Simulation summary

Calculations on a sheet of GaTe with PBE+D4 yield an ionization energy of 5.33 eV.

With HSE06@PBE, we obtain for a freestanding sheet of CaSn3O4 (remark: doubtful) an ionization energy of 4.31 eV.

With DFT-HSE06, we obtain for a sheet of CdO (on the lattice of SnO) an ionization energy of 6.18 eV.

With DFT-HSE06, we obtain for a sheet of ZrTiSn2Se8 an ionization energy of 6.33 eV.